First-principles data

r²SCAN+rVV10 run on body-centered tetragonal In(101) on top of trigonal La₂O₃(0001) finished: minimum interfacial distance = 2.36 Å, interfacial dipole = 0.780 eV
r²SCAN+rVV10 run on cubic CoGa(111) on top of hexagonal BN(0001) finished: minimum interfacial distance = 2.26 Å, interfacial dipole = 1.06 eV
r²SCAN+rVV10 run on cubic Ar(110) on top of cubic SiC₂N₄(110), coincidence cell 3 finished: minimum interfacial distance = 3.39 Å
r²SCAN+rVV10 run on Fm-3m Cu(111) on Pmc21 AlGaN2(010) [wurtzite (10-10)], fit 4 finished: minimum interfacial distance = 2.03 Å, interfacial dipole = 0.453 eV
r²SCAN+rVV10 run on hexagonal MnAs(101̄0) on top of cubic SrTiO₃(100), coincidence cell 2 finished: minimum interfacial distance = 1.98 Å, interfacial dipole = 0.523 eV
r²SCAN+rVV10 run on hexagonal AlN(0001)A on top of trigonal MgCl₂(0001) finished: minimum interfacial distance = 3.09 Å
r²SCAN+rVV10 run on cubic TiN(100) on top of hexagonal CaAgP(101̄0) finished: minimum interfacial distance = 2.23 Å, interfacial dipole = -0.925 eV
r²SCAN+rVV10 run on tetragonal TiAlN₂(001) [rock salt (100)] on top of cubic ZnGa₂O₄(100) finished: minimum interfacial distance = 1.75 Å